DFT results

WC predicts that cubic SnTiO3 [Pm-3m] (on the lattice of PbTiO3) has a computed min. direct gap of 1.102 eV. PBE gives trigonal AlScCu2O4 [P-3m1] a ρ_calc of 4.669 g/cm3, an average nearest-neighbor distance of 1.905 Å, a lattice constant a of 3.065 Å, a c-axis lattice parameter of 11.50 Å and a mean Sc-site bond distance (CN = 6) of 2.084 Å. PBEsol gives orthorhombic VTiZr2Si4 [Pmm2] a volume of 15.8 A^3/atom. SevenNet-0 (machine-learned potential) predicts that rhombohedral PdIrSi4 [R-3m] (at 2 GPa) has a volume of 15.6 A^3/atom. HSE03 predicts that monoclinic AgLiGeS3 [P21] has a computed min. direct gap of 2.452 eV. PBEsol predicts that TiSi2O6 [C222] has a volume of 15.9 A^3/atom. WC predicts that a 2D sheet of HgPbBr4 has an E_vac − E_VBM of 6.83 eV. PBE+D3(BJ) gives MgP2TiS6 [C2] (on the lattice of MgP2TiSe6) an average nearest-neighbor distance of 2.197 Å and a mean first-shell distance at the S site of 2.088 Å.